Simulation summary

With r²SCAN, we obtain for MgPbSSe (P-6m2) a formation energy of -1.02 eV per atom.
With rVV10, we obtain for a freestanding sheet of MnSbTe (P3m1) (1-layer) a formation energy of 0.17 eV per atom.
With PBEsol+D4, we obtain for UBiTe (P4/nmm) (remark: doubtful: it includes the strain energy of another functional's geometry) a formation energy of -0.29 eV per atom.
With r²SCAN, we obtain for Mg₃AuAg₂ (P4/mmm) a formation energy of -0.35 eV per atom.
Calculations on HgZn₂O₃ (Fdd2) with optPBE-vdW (remark: doubtful: it includes the strain energy of another functional's geometry) yield a formation energy of -1.12 eV per atom.
With MACE-MPA-0 (machine-learned potential), we obtain for CsRb3Sc4S8 (R3m) a formation energy of -1.69 eV per atom.
Calculations on Zr₂ZnO (Cmcm) with LDA (remark: doubtful: it includes the strain energy of another functional's geometry) yield a formation energy of -1.59 eV per atom.
Calculations on Cu₂HgSnS₄ (I4̄2m) with HSE (remark: doubtful: it includes the strain energy of another functional's geometry) yield a formation energy of -0.39 eV per atom.
Calculations on Sc5Co4Cu (P4/mmm) with r2SCAN+rVV10 yield a formation energy of -0.26 eV per atom.
Calculations on Zr₃Ti₃GaSb₂ (P6̄2m) with MACE-MPA-0 (machine-learned potential) yield a formation energy of -0.61 eV per atom.
Calculations on V₃S₄ (C2/m) with r²SCAN yield a formation energy of -1.22 eV per atom.
With HSE, we obtain for ordered LuSe₀.₇₅S₀.₂₅ (Pm3̄m) a formation energy of -1.77 eV per atom.
Calculations on Ca7PbO4Po4 (I-42m) with HSE yield a formation energy of -2.04 eV per atom.
Calculations on Cs2AgBiBr6 (Fm-3m) with r²SCAN yield a formation energy of -1.42 eV per atom.
With TM, we obtain for LiScI₄ (C2/m) (remark: doubtful: it includes the strain energy of another functional's geometry) a formation energy of -1.49 eV per atom.
Calculations on VCr2CoRh4 (I4/mmm) with SevenNet-0 (machine-learned potential) yield a formation energy of -0.12 eV per atom.
With LDA, we obtain for MgPbSnSe₃ (P3m1) (remark: doubtful: it includes the strain energy of another functional's geometry) a formation energy of -0.69 eV per atom.
Calculations on Rb₃HCl₂ (P3̄m1) with r²SCAN yield a formation energy of -1.55 eV per atom.
Calculations on Hf₃Ti₂Sb₃ (P6₃/mcm) with rMS-RPBEl (remark: doubtful: it includes the strain energy of another functional's geometry) yield a formation energy of -0.57 eV per atom.
Calculations on KNaLiRhH₆ (F4̄3m) with GGA-PBEsol yield a formation energy of -0.37 eV per atom.
With N12, we obtain for Co₅Ag₃ (Cmmm) a formation energy of 0.42 eV per atom.
Calculations on Cs2BaSn2S4 (C2/m) with PET-OMAD-S (machine-learned potential) yield a formation energy of -1.12 eV per atom.
Calculations on Mg₂GeO₄ (Fd3̄m) with RPA@r2SCAN yield a formation energy of -2.65 eV per atom.
With vdW-DF3-opt1, we obtain for BaPt₃ (R3̄m) (remark: doubtful: it includes the strain energy of another functional's geometry) a formation energy of -0.59 eV per atom.
With MS-PBEl, we obtain for MgIrZn2 (I4/mmm) (remark: doubtful: it includes the strain energy of another functional's geometry) a formation energy of -0.27 eV per atom.
With GGA-PBEsol, we obtain for LuY₂Fe₉ (R3̄m) a formation energy of -0.08 eV per atom.
With rev-vdW-DF2, we obtain for Hf2PtS6 (C2/m) a formation energy of -1.27 eV per atom.
With GGA-PBEsol, we obtain for SrGaTaO₅ (C2/c) a formation energy of -2.78 eV per atom.
With HSE, we obtain for CdAlSbS (R3m) a formation energy of -0.58 eV per atom.
Calculations on Ba₂Sr₂PbTe₅ (Amm2) with HSE yield a formation energy of -1.66 eV per atom.
Calculations on Ti₄Ru₃Ag (Fmmm) with r²SCAN yield a formation energy of -0.52 eV per atom.
Calculations on FrK₂As (Fm3̄m) with HSE (remark: doubtful: it includes the strain energy of another functional's geometry) yield a formation energy of -0.27 eV per atom.